(101) face of alpha-cristobalite SiO$_2$ carrying 4.9 hydroxyls per square nanometre as single silanols, N atom (in a molecule with no bond to the surface; bonded to B and 2 C; accepting an H bond from O; one of 3 alike) of intact adsorbed B(NMe2)3, coverage 0.61 per nm² by PBEsol ΔSCF on r2SCAN+rVV10 geometries (remark: its lab check passed, but had no case like this) -> N 1s BE (vs. E$_{vac}$ of the adsorbate-free surface, one-point calibration to experiment) 404.64 eV